TiMo2TaSi4 (Pmm2, no. 25), neutral missing Si atom (v(Si)) (next to 4 Mo, 6 Si, 1 Ta and 1 Ti), periodic cell with 32 atoms
functional: rSCAN
density of states within about 0.4 eV of the Fermi level: 0.515 states/eV per atom

HfTiNb2Co2Si4 (Cm, no. 8)
functional: HSE06
density of states within about 0.4 eV of the Fermi level: 0.388 states/eV per atom
energy of mixing from HfNbCoSi2 and TiNbCoSi2 in the C2/m structure: 4.787 meV/atom

ordered TiIn0.5Al0.5 (P4/mmm, no. 123), Mo atom occupying a Ti lattice site (Mo(Ti)), 1 of 16 replaced
functional: r2SCAN
density of states within about 0.4 eV of the Fermi level: 0.722 states/eV per atom

Nb2Ru7Al5 (P2/m, no. 10)
functional: r2SCAN
remark: doubtful: the average over energy may be far from the value at the Fermi level itself, and can even change the other way
density of states within about 0.4 eV of the Fermi level: 0.472 states/eV per atom